Calculated properties

The recoil ejection of HfF from the surface of initially bare monoclinic HfO2(-111), then modified (O replaced by 2 F: 0.8 per nm²) (kick along the outward normal to the group HfF as a whole with ligands that it shared with its neighbours, which has 5 Hf-O, 1 Hf-F and 1 F-Hf bonds to the surface and whose Hf lies 1.23 Å below the highest atom, 1.31 nm² cell at 0 K) was studied in r2SCAN molecular dynamics (remark: not checked against measurements), where its estimated kinetic energy of outward center-of-mass motion of escaped HfF2O for a recoil of 23.55 eV equals 3.49 eV and its estimated kinetic energy of outward center-of-mass motion of escaped HfF2O for a recoil of 30.91 eV equals 8.53 eV.